First-principles data

* cesium terbium sulfide (CsTbS2) (R-3m, #166), (0001) slab: r²SCAN+rVV10 γ_surf 0.6 J m-2
* Zr2AuN (P63/mmc), (20-21) surface: r2SCAN meta-GGA γ_surf 1.6 J m-2
* Mn3Co4Si (I4/mmm), (101) surface: r2SCAN meta-GGA γ_surf 2.7 J m-2
* Li3Ti3V5Co8Si8 (Pmm2), (010) surface, no spin: r2SCAN meta-GGA γ_surf 2.5 J m-2